Computed values

Q: What does r²SCAN+rVV10 give for non-crystalline In0.42Sn0.27Ge0.18Si0.13Ox (remark: a learned potential made the glass)?
A: The ρ is 5.87 g/cc.

Q: What does r²SCAN+rVV10 give for non-crystalline Ga–Ge–Te (16 at.% Ga, 18 at.% Ge and 66 at.% Te) (remark: a learned potential made the glass)?
A: The ρ is 5.39 g/cc.

Q: What does r²SCAN+rVV10 give for non-crystalline In-Ga-O (cation ratio In:Ga = 62:38) (remark: a learned potential made the glass)?
A: The ρ is 6.366 g/cc, the Young's modulus is 111.910 GPa, the average cation coordination is 5.242, the bond length averaged over all bonds is 2.072 Å and the per-atom formation energy is -1.866 eV/atom.

Q: What does r²SCAN+rVV10 give for amorphous Ta64Hf36 oxide (remark: a learned potential made the glass)?
A: The ρ is 7.81 g/cc.

Task: estimate the r²SCAN+rVV10 result for non-crystalline Al0.64Hf0.36Ox (remark: a learned potential made the glass).
Answer: ρ 5.945 g/cc, Young's modulus 154.467 GPa, average cation coordination 5.249, bond length averaged over all bonds 1.941 Å and per-atom formation energy -3.414 eV/atom

Q: What does r²SCAN give for a-Zr–Ta–Cu (48 at.% Zr, 33 at.% Ta and 19 at.% Cu) (remark: a learned potential made the glass)?
A: The ρ is 9.852 g/cc, the average coordination number Z is 12.343, the bond length averaged over all bonds is 3.028 Å and the per-atom formation energy is 0.108 eV/atom.

Q: What does r²SCAN give for a-Zr–W (76 at.% Zr and 24 at.% W) (remark: a learned potential made the glass)?
A: The ρ is 8.782 g/cc, the average coordination number Z is 12.413, the bond length averaged over all bonds is 3.125 Å and the per-atom formation energy is 0.186 eV/atom.

Q: What does r²SCAN+rVV10 give for amorphous Hf57La43 oxynitride with 28% N (remark: a learned potential made the glass)?
A: The ρ is 7.99 g/cc.

Task: estimate the a learned potential result for non-crystalline silicon strontium tantalum oxynitride (Si0.48Sr0.29Ta0.23O1.07N0.503).
Answer: ρ 4.606 g/cc, atomic number density 68.150 atoms/nm³ and mean coordination of the cations 5.138

Q: What does r²SCAN+rVV10 give for amorphous Al51Mg29Y20 oxynitride with 11% N (remark: a learned potential made the glass)?
A: The ρ is 3.57 g/cc.

Q: What does r²SCAN+rVV10 give for non-crystalline Ge–Sb–Te (27 at.% Ge, 22 at.% Sb and 51 at.% Te) (remark: a learned potential made the glass)?
A: The ρ is 5.696 g/cc, the Young's modulus is 25.104 GPa, the average coordination number Z is 2.900, the bond length averaged over all bonds is 2.792 Å and the per-atom formation energy is 0.048 eV/atom.

Task: estimate the a learned potential result for amorphous Si80Al20 oxynitride with 7% N.
Answer: ρ 2.340 g/cc, atomic number density 70.147 atoms/nm³ and mean coordination of the cations 4.015